Computed values

At the rev-vdW-DF2 on r2SCAN+rVV10 geometries level, GaSe monolayer, free-standing, with one top-side Se point vacancy and one Mo atom (remark: not checked against measurements; the top is a crossing of two electronic states; a trap on the path costs more to leave; from below, a trap on the path costs more to leave; leaving the opening costs more) shows a barrier to pass through the sheet from where it lands (from above) of 1.56 eV. According to r2SCAN+rVV10, isolated Li atom on a suspended pristine 1T-HfS2 monolayer (remark: not checked against measurements; may not be converged) has a barrier to pass through the sheet from where it lands of 3.99 eV. At the RPBE on r2SCAN+rVV10 geometries level, isolated Li atom on substrate-free single-layer h-BN with a 21.8° misorientation tilt boundary of pentagons and heptagons having homonuclear N-N bonds (remark: not checked against measurements; from below, a trap on the path costs more to leave) shows a barrier to pass through the sheet from where it lands (from above) of 1.28 eV and a barrier to pass through the sheet from where it lands (from below) of 1.39 eV. According to r2SCAN+rVV10, one Ni atom on a free-standing 1H-MoSe2 sheet with an isolated Mo vacancy (remark: not checked against measurements; leaving the opening costs more) has a barrier to pass through the sheet from where it lands of 0.18 eV.